First-principles data

Q: What does HSE06 on r2SCAN geometries give for an In atom (bonded to 5 O; 3.60 Å from the defect) at an O vacancy holding one H (charge +1; as H on metal; the missing O was bonded to 2 In, 1 Ga and 1 Zn; nearest metals Ga at 1.8 Å, Zn at 2.0 Å, In at 2.5 Å, In at 3.1 Å and In at 3.7 Å) in amorphous InGaZnO4 of low density (5.24 g/cm³) (remark: such values missed their lab check, which had only other elements; a learned potential made the glass)?
A: The quadrupole coupling C_Q of ¹¹⁵In is -208 MHz.